DFT results

- ZrO2/SiO2/Si(001) stack, interface 4, the lower (001) face of Si against SiO2: HSE06 (remark: one small model of the interface; this method missed its lab check) valence band offset of silicon with amorphous SiO2, as VBM of silicon minus VBM of the amorphous SiO2 3.77 eV, ΔEC = EC(a-SiO2) − EC(Si) 2.58 eV
- the reaction Al(CH3)3Cl* → Al(CH3)3* + Cl* on Rh(111): r2SCAN+rVV10//rev-vdW-DF2 (remark: the same calculation in rev-vdW-DF2 missed its lab check; a pose with a barely broken bond is lower; an earlier saddle may be higher; the saddle is mainly another motion than the bond's breaking; the slab's lower magnetic state isn't used; further bonds break past the saddle) intrinsic activation energy of the surface step, from the adsorbed reactant 0.33 eV
- monoclinic zirconia, Os at the Zr position, net spin 1 μB at charge +3 and 2 μB at charge +2: DD-r2SCAN + one-dimensional multiphonon theory with HSE06 coupling (remark: the host also self-traps holes; other routes probably dominate; the repulsion is overstated; such values missed their lab check badly, and real capture can be far faster) direct nonradiative multiphonon hole capture cross section at T = 300 K, initial charge state +2 2e-21 cm²
- CH2CHCHCHCHCH* → CH2CHCHCCHCH* + H* on Cu(111): r2SCAN+rVV10//rev-vdW-DF2 (remark: the same calculation in rev-vdW-DF2 missed its lab check) intrinsic activation energy of the surface step, from the adsorbed reactant 1.13 eV
- the reaction Ni(CO)4(g) + 2 SiH3CH3(g) → NiSi2(s) + 4 CO(g) + 2 H2(g) + 2 CH4(g): r2SCAN+rVV10//rev-vdW-DF2 (remark: this method missed its lab check, putting depositions too far uphill) reaction energy (electronic) 1.01 eV, thermodynamic driving force as ΔG of reaction at 200 °C, each gas at 1 bar -1.99 eV, thermodynamic driving force as ΔG of reaction at 300 °C, each gas at 1 bar -2.58 eV, thermodynamic driving force as ΔG of reaction at 400 °C, each gas at 1 bar -3.16 eV
- AlMe2Cl adsorbed on AlN(10-10), with one NH2 on each top Al and one H on each top N, coverage 1.08 per nm², intact: r2SCAN+rVV10 (remark: not checked against measurements; counts from the monomer, though the vapour can be largely dimers) adsorption energy (negative if bound) -1.83 eV
- Nb (niobium) [#229], freestanding 0.23-nm-thick (110)-oriented thin film, 1 atomic layer: r2SCAN g(EF), electronic density of states per atom at the Fermi level 1.61 states/(eV atom)
- dissociation of an isolated SF3Cl molecule into SF2Cl and F⁻ upon capture of a free electron: PBE0-D3(BJ)//ωB97X-D3(BJ) (remark: not checked against measurements) thermochemical threshold at 0 K 0.37 eV